| crystal | symmetry | method | theoretical maximum power conversion efficiency of a 0.5 μm thick solar cell from direct absorption [%] |
|---|---|---|---|
| monoclinic C$_{14}$H$_{13}$NO | Pc | r2SCAN+rVV10 shifted to the HSE06 gap | 2.5 |
| monoclinic V$_2$Li$_4$OF$_7$ | Cm | r2SCAN+U shifted to the HSE06 gap | 7.3 |